EAM (force field) gives FeNi₂ (space group P-3m1) a volume of 11 Å³/atom.